{"compound": "Ca-doped m-HfO2 (P21/c), 3.12 cat% Ca, with 1.56% compensating O vacancies", "system": "coherent with the (111) plane of the polar phase at -2% biaxial strain, in its own most stable orientation, one SQS supercell (Hf31CaO63)", "method": "r²SCAN+rVV10", "remark": "the monoclinic phase is strongly distorted", "average Born effective charge of Ca [e]": 2.56, "average Born effective charge of Hf [e]": 5.14, "average Born effective charge of O [e]": -2.57}
{"compound": "polar orthorhombic Hf0.5Zr0.5O2 (space group 29) with cation-site Ca at 6.25% and compensating O vacancies on 3.12% of the O sublattice", "system": "(001) growth plane, 0% biaxial strain, disorder represented by a single quasi-random Hf15Zr15Ca2O62 supercell", "method": "r²SCAN+rVV10", "average Born effective charge of Ca [e]": 2.54, "average Born effective charge of Hf [e]": 5.18, "average Born effective charge of Zr [e]": 5.27, "average Born effective charge of O [e]": -2.61}
{"compound": "Ca-doped m-Hf0.5Zr0.5O2 (P21/c), 3.12 cat% Ca, with 1.56% compensating O vacancies", "system": "coherent with the (001) plane of the polar phase at 0% biaxial strain, in its own most stable orientation, one SQS supercell (Zr16Hf15CaO63)", "method": "r²SCAN+rVV10", "average Born effective charge of Ca [e]": 2.54, "average Born effective charge of Hf [e]": 5.15, "average Born effective charge of Zr [e]": 5.23, "average Born effective charge of O [e]": -2.59}
{"compound": "polar orthorhombic HfO2 (space group 29) with cation-site Ca at 6.25% and compensating O vacancies on 3.12% of the O sublattice", "system": "fully relaxed, single Hf30Ca2O62 SQS", "method": "r²SCAN+rVV10", "average Born effective charge of Ca [e]": 2.54, "average Born effective charge of Hf [e]": 5.14, "average Born effective charge of O [e]": -2.57}